thermally driven ALD of Rh on Rh(100) with (1,5-cyclooctadiene)(2,4-pentanedionato)rhodium followed by O3, doses: 10 Pa for 2 s then 100 Pa for 10 s, with 5 s purges, acac: acetylacetonate, cod: 1,5-cyclooctadiene by a mean-field microkinetic model on RPBE//rev-vdW-DF2 (worse than guessing on published processes) (remark: this model missed its lab check; the model has no sink for the precursor's carbon, so any that stays limits growth; saturation is unsure, as dense layers rebuild the surface; etching; that may be false, as this functional puts deposition too far uphill; the outcome rests on a by-product's vapour pressure, which is very unsure; etching may be this functional's error) => net growth per cycle of rhodium at a deposition temperature of 400 °C -2.5 atoms/nm²